formula	space group	case	theory	lattice thermal conductivity along c at 300 K by the Boltzmann equation in r2SCAN [W/(m K)]
S2 Se1 Zn3	No. 44	temperature: 300	r2SCAN	20.50
O4 Pb1 Zr1	No. 13	temperature: 300	r2SCAN	10.19
ordered LaI1.5Cl1.5	No. 8	temperature: 300	r²SCAN+rVV10	0.59
Cu1 In1 Mg2 S4	No. 31	temperature: 300	r2SCAN	6.55